Computed values

* HfO2 in Pbca: r²SCAN computed band-gap energy 4.93 eV; vs lab value: HfO2 (monoclinic, P21/c): band gap 5.7 eV
* FeGe4S2Te3 in Cm, monoclinic: r²SCAN density of electronic states g(E) within roughly 0.2 eV on either side of the Fermi level 0.300 states/eV per atom, spin polarization near E_F -32.02 %, largest local magnetic moment (spin contribution) 3.123 μB
* Ni6Pd2Sn3Sb in Pmm2, orthorhombic: HSE06 density of electronic states g(E) within roughly 0.4 eV on either side of the Fermi level 0.432 states/eV per atom
* LiNi3C in Pm-3m, cubic: PBEsol ΔH_f -0.08 eV atom⁻¹
* BaNb2O6 in Pmma, +1.6% biaxial strain in the (010) plane: PET-MAD-S 1.6+D3(BJ) (machine-learned potential) strain energy E_s 6.750 meV/atom, avg. in-plane stress (+ = tension) 4.709 GPa
* BaPdO3 in P6_3/mmc, hexagonal: N12 (remark: doubtful) harmonic average of the effective mass of holes over crystal directions 3.154 m_0
* Y2SnTe4 in P1, triclinic, P1 ordering: PET-OMAD-S (machine-learned potential) G_H 16.34 GPa, E_Hill 41.79 GPa, maximum phonon frequency at Γ (simulation cell) 185.3 1/cm, total energy with respect to the C2/m-ordered phase -3.677 meV/atom, Poisson's ratio (Voigt–Reuss–Hill average) 0.279, longitudinal wave speed c_L in a polycrystal 3.062 km s⁻¹
* LaFe4Al8 in I4/mmm, -2.25% biaxial strain in the (001) plane: TM density of electronic states g(E) within roughly 0.4 eV on either side of the Fermi level 0.571 states/eV per atom, spin polarization near E_F -33.79 %, largest local magnetic moment (spin contribution) 1.516 μB
* C10H4Cl5NO2S in P-1, triclinic, ε_[001] = -1%, uniaxial: r²SCAN+D3(BJ) maximum first-shell bond length around sulfur 1.775 angstrom, avg. transverse strain ε_T 0.405 %
* ordered Mg0.5Cd0.5O in P4/mmm, tetragonal: r²SCAN ΔH_f -1.99 eV atom⁻¹
* Ti2RhNi8 in C2/m: HSE06 (remark: doubtful: it includes the strain energy of another functional's geometry) ΔH_f -0.23 eV atom⁻¹
* NiAg2Cu3Sn6 in P3m1, trigonal: PET-OMat-S (machine-learned potential) c44 31.24 GPa, Poisson's ratio (Voigt–Reuss–Hill average) 0.354, longitudinal wave speed c_L in a polycrystal 3.465 km s⁻¹, polycrystalline transverse sound velocity 1.645 km s⁻¹, Debye temperature Θ_D from the average sound velocity 201.2 K
* Cu2HgSnTe4 in Ama2, orthorhombic: BLYP total energy with respect to the I-42m-ordered phase 11.13 meV/atom
* Zr5Cu2In in I4/mmm, tetragonal, at the lattice parameters of Zr5Cu2Al: r²SCAN mean nearest-neighbour distance 2.859 angstrom, average of the 12 shortest interatomic distances from the In site 3.106 angstrom
* K2PdHg2Cl8 in C2/m, monoclinic: PBEsol+DMFT maximum PM-phase persistent d-shell moment 0.018 μB, maximum equal-time d-shell moment 0.807 μB
* VMnIrRh in Pmmm, +3% biaxial strain in the (001) plane: PBEsol (remark: doubtful) atomic volume 13.3 A^3/atom
* Ta2CrS6 in P-31m, trigonal: MS0 density of electronic states g(E) within roughly 0.2 eV on either side of the Fermi level 0.233 states/eV per atom, spin polarization near E_F -89.48 %, largest local magnetic moment (spin contribution) 2.582 μB
* In2Ge in Fm-3m, cubic: r²SCAN mean magnitude of the group velocity on the Fermi surface 8.948 10⁵ m/s
* AlVSe4 in P2/m, monoclinic: r²SCAN+D3(BJ) atomic volume 21.3 A^3/atom
* Hf8Ru3Au in P4/mmm, tetragonal: BLYP density of electronic states g(E) within roughly 0.4 eV on either side of the Fermi level 0.815 states/eV per atom
* K3SF in Pm-3m, cubic: WC computed direct gap E_g,dir 2.423 eV
* MgLu2B6 in P6/mmm, hexagonal, P6/mmm site ordering, fraction of unlike pairs = 33%: r²SCAN+SOC (remark: doubtful: it includes the strain energy of another functional's geometry) ΔH_f -0.56 eV atom⁻¹
* Ba2HfO4 in I4/mmm: PBEsol atomic volume 16.3 A^3/atom
* C12H12N2Te2 in P-1, triclinic: RS-DDH computed band-gap energy 3.20 eV